Simulation summary

At the PET-OMAD-S (machine-learned potential) level, Sc₅SeS₅ (C2/m) shows a volume per atom of 18.9 Å^3/atom.
According to r2SCAN+SOC, neutral In on the Pd site (site 4 of 5) in InPd₁₄Mg (P4/mmm) (simulation box of 32 atoms) has an electronic DOS in a window of about ±0.4 eV centered on the Fermi energy of 0.998 states/eV per atom.
At the HSE06 level, the (110) surface of zinc-blende BePo (F-43m) (6.2 Å film) shows a surface energy per unit area of 0.36 J/m^2.
According to HSE06, neutral Ag on the Pd site (site 2 of 4) in Ag₂Pd₉Pt (P4/mmm) (simulation box of 24 atoms) has an electronic DOS in a window of about ±0.4 eV centered on the Fermi energy of 0.868 states/eV per atom.
According to WC, the (0001) facet of AlTaSi (P3₂12) (slab thickness = 6.7 Å) has an electronic DOS in a window of about ±0.2 eV centered on the Fermi energy of 0.696 states/eV per atom.
At the LDA level, a neutral N vacancy defect (site 4 of 6) in AlInSc₄N₆ (Pmm2) (48-atom cell, chemical potentials of the pure elements) (remark: doubtful: it includes the strain energy of another functional's geometry) shows an energy of formation of 2.88 eV.
According to HSE06+D3(BJ), Zn substituting for Al in AlSCl (P21/m) (1 in 8) has a calculated widest DOS gap near the Fermi level E_F of 3.801 eV, a calculated E_gap (HOMO-LUMO) of 0.908 eV, a total magnetic moment per cell of 1 μ_B and a largest single-site spin moment (m_max) of 0.451 μ_B.
At the RS-DDH level, a neutral Cl vacancy defect in InAgFr₂Cl₆ (Fm-3m) (simulation box of 40 atoms) shows a calculated widest DOS gap near the Fermi level E_F of 1.529 eV and a largest single-site spin moment (m_max) of 0.205 μ_B.
At the r2SCAN+SOC level, the (10-11) facet of Sr₂CN₂F₂ (P-3m1) (slab thickness = 9.6 Å) shows an electron affinity χ of 0.86 eV.
At the HSE06 level, Sr replacing Ba (site 2 of 2) in NiBa₄SbO₈ (P2/m) (substituted fraction x = 1/8) (remark: doubtful) shows a calculated widest DOS gap near the Fermi level E_F of 1.613 eV.
According to r2SCAN-L, PdSc₂Mg₂ (I4/mmm) (remark: doubtful: it includes the strain energy of another functional's geometry) has a ΔE_f of -0.36 eV/atom.
At the HSE06 level, N replacing S (next to 3 Ge) in SnGe₆S₃Te₄ (Cm) (substituted fraction x = 1/6) (remark: doubtful: it includes the strain energy of another functional's geometry) shows a ΔE_sub of 1.92 eV.
According to r2SCAN, the (110) surface of CrIr2Zn (P4/mmm) (3.8 Å film) (remark: doubtful: it includes the strain energy of another functional's geometry) has a surface energy per unit area of 2.76 J/m^2.
At the r2SCAN+D3(BJ) level, ordered NbSe₀.₂₅S₂.₇₅ (Pm) shows a volume per atom of 18.8 Å^3/atom.
According to HSEsol, the (110) facet of SnPb₂S₃ (Pmmn) (slab thickness = 11.7 Å) has an IP of 4.73 eV.
According to HSE06, the (010) facet of Ga₃Co₇ (C2/m) (slab thickness = 4.0 Å) has a calculated bandgap energy of 0.00 eV.
At the vdW-DF3-opt2 level, Pt substituting for Sn in Ca2SnO4 (Pbam) (1 in 4) (remark: doubtful: it includes the strain energy of another functional's geometry) shows a ΔE_sub of 3.45 eV.
According to r2SCAN, the (111) surface of Cu2P (Fm-3m) (6.2 Å film) has a workfunction of 5.12 eV.
At the r2SCAN level, the (10-10) facet of In₂Pd₄Ti₃ (P-3m1) (slab thickness = 7.7 Å) shows a mean NN distance of 2.684 angstrom, a height difference between the highest and lowest nuclei in the film of 6.285 angstrom and a shortest interatomic distance d_min of 2.640 angstrom.
According to PBEsol, a thin (100)-oriented layer of NiPtFeMo (~7 Å thick, outermost Fe replaced by Ru) has an electronic DOS in a window of about ±0.2 eV centered on the Fermi energy of 1.134 states/eV per atom, a spin polarization near the Fermi level of -9.57 % and a largest single-site spin moment (m_max) of 2.075 μ_B.
At the PBEsol level, the (010) facet of Zn₂Hg₃Se₂Te₃ (Cm) (slab thickness = 6.5 Å) shows an IP of 5.12 eV.
According to HSE06, Zn replacing Al in antiperovskite AlTi₃C (substituted fraction x = 1/8) has an electronic DOS in a window of about ±0.4 eV centered on the Fermi energy of 0.437 states/eV per atom.
According to MACE-MPA-0 (machine-learned potential), SnCu₂Pd₂ (C2/m) has a ΔE_f of -0.27 eV/atom.
At the HSE06 level, BiLuO₄ (C2/c) shows a calculated smallest direct gap of 2.344 eV.
According to LDA (VWN), CuCa₂Sb (I4/mmm) has a calculated bandgap energy of 0.00 eV.
At the r2SCAN+SOC level, Al₂La₂Ge (Cmcm) shows an electronic DOS in a window of about ±0.2 eV centered on the Fermi energy of 0.702 states/eV per atom.
According to r2SCAN, Cd replacing In (site 1 of 2) in Ga₂In₃P₂Sb₃ (C2) (substituted fraction x = 1/9) has an a-axis lattice constant of 13.69 angstrom, a lattice constant b of 6.108 angstrom, a lattice parameter c of 9.614 angstrom, a mean distance between the dopant and its 4 nearest neighbours of 2.689 angstrom and a change in average atomic volume of -0.223 %.
At the HSE06 level, In3Al2P4Sb (R3m) shows a ΔE_f of -0.37 eV/atom.
According to OFR2, an ultrathin sheet of PdNa₂Cl₆ has an electron affinity χ of 5.80 eV.
At the PBEsol level, a (001) film of MnGaSn (about 12 Å thick, with In for the outermost Sn) shows a workfunction of 4.26 eV.
At the evGW0@r2SCAN level, Al substituting for Ga in beta-GaS (P63/mmc) (1 in 16) shows a calculated widest DOS gap near the Fermi level E_F of 2.693 eV and a calculated E_gap (HOMO-LUMO) of 2.693 eV. When undoped GaS (P63/mmc) is measured, the band gap is 2.4 eV (approximate).
At the r2SCAN level, the (11-20) facet of AuPt₂Fe (R-3m) (slab thickness = 6.9 Å) shows an electronic DOS in a window of about ±0.2 eV centered on the Fermi energy of 0.580 states/eV per atom, a spin polarization near the Fermi level of -30.33 % and a largest single-site spin moment (m_max) of 3.448 μ_B.